Computed values

Calculations on a Ge-on-Cu substitution (Ge_Cu) in wurtzite-stannite Cu2CdSiS4 (substituted fraction x = 1/8) with DD-r2SCANH (remark: doubtful) yield a calculated largest eigenvalue gap in the neighborhood of the Fermi level of 1.091 eV. Experimentally, undoped Cu2CdSiS4 (wurtz-stannite, Pmn21) has a band gap of 2.45 eV (300 K, indirect).